Simulation summary

amorphous HfO2 with 6.7 OH per nm², band of the O-H stretch of weakly hydrogen-bonded OH bonded to two Hf (one mode per cell) at the reacting site after the step O-H* + SiMe3(NMe2) → O-SiMe3* + HNMe2, 1.2 nm² cell by DFT (PBEsol) (remark: not checked against measurements; one small patch, and a learned potential made the glass; the product may have lower forms) -> integrated IR absorption intensity per cell, polarised along the surface normal 170 km/mol
β-Si3N4(0001) with 6.0 NH2 and 6.0 NH per nm², band of the N-H stretch of NH bonded to two Si (one mode per cell) at the reacting site after the step N-H* + HfI4 → N-HfI3* + HI, 1.5 nm² cell by DFT (PBEsol) (remark: not checked against measurements; the product may have lower forms; rough, from few k-points) -> in-plane IR intensity per cell (x + y) 10 km/mol
alpha-alumina, Fe interstitial, spin magnetic moments of 1 and 2 μB in charge states -1 and -2, respectively by HISS (remark: one charge is never the lowest (negative U); the spin is unsure; a lower electronic state was found; the carrier changes its orbital on the way; one vibration describes it poorly; from an extrapolated curve; such barriers missed their lab check, and real ones can be far lower) -> non-radiative electron-capture barrier by Marcus theory, starting from charge state -1 0.06 eV
a-InZnO (In:Zn = 2:1), O atom (bonded to 4 In; 3.10 Å from the defect) at interstitial H (charge -1; as H on metal; nearest metals In at 1.8 Å, In at 2.1 Å, In at 2.4 Å, Zn at 3.0 Å and Zn at 3.1 Å) by LAK on r²SCAN geometries (remark: such values missed their lab check; a learned potential made the glass; usually not the lowest form at this charge) -> ¹⁷O QCC (C_Q) 2.23 MHz
(101)-oriented alpha-cristobalite SiO2 with 4.9 Q3 Si-OH surface sites per nm², band of the rock of CH2 bonded to C and Si (mixed with the antisymmetric Si-O stretch of O bonded to C and Si; one mode per cell) at the reacting site after the step O-H* + Si(nPr)(OMe)3 → O-Si(nPr)(OMe)2* + MeOH, slab model with a cell area of 1.6 nm² by r²SCAN+rVV10 (remark: the product may have lower forms; less sure, as it couples to atoms that were held) -> proportion of the band due to the named motion 45 %
reaction Al(CH3)3* → Al(CH3)2* + CH3* on Al/Ni-terminated NiAl(110) precovered with 2.4 dmap per nm², 1.64 nm² cell, dmap: 1-dimethylamino-2-propoxide by rev-vdW-DF2 (remark: this method puts whole depositions too far uphill; the layer rearranges into a higher form than its reference, and a lower one may exist; the layer rearranges into a lower form than its reference; the layer has a lower arrangement that the search missed) -> reaction energy at infinite separation of the adsorbed species -0.31 eV
clean (110) surface of molybdenum, band of the rock of CH2 bonded to C and three Mo (one mode per cell) at the reacting site before the step Et* + H* → C2H6 (earlier: C2H6 dissociates at a bond to H), slab model with a cell area of 1.1 nm² by rev-vdW-DF2 (remark: such values missed their lab check in r2SCAN+rVV10) -> harmonic wavenumber 630 1/cm
reaction SiH4* + F* → SiH3* + HF* on Si-terminated TaSi2(10-12) precovered with 15.7 F per nm², periodic surface cell of 1.53 square nanometres by harmonic transition-state theory on r²SCAN+rVV10//rev-vdW-DF2 (remark: the same calculation in rev-vdW-DF2 missed its lab check on clean surfaces' barriers; the surface itself rearranges; the layer rearranges into a lower form than its reference; the layer has a lower arrangement that the search missed; the search may have missed a lower arrangement of the layer; may include a further rebuilding of the surface; a lower path, on which other bonds change too, may exist) -> log10 k_b (s⁻¹ per site, unit coverages) at 300 °C -0.7